[GGA-PBEsol] ScPd2Li in Fm-3m: optical reflectivity at a wavelength of 589 nm = 52.56 %, n(589 nm) = 2.209, extinction coefficient at 589 nm = 2.886, n(193 nm) = 1.052, extinction coefficient at 193 nm = 2.068
[GGA-PBEsol] Ga2RhV5 in P-4m2, #115: optical reflectivity at a wavelength of 589 nm = 61.68 %, n(589 nm) = 3.428, n(193 nm) = 1.291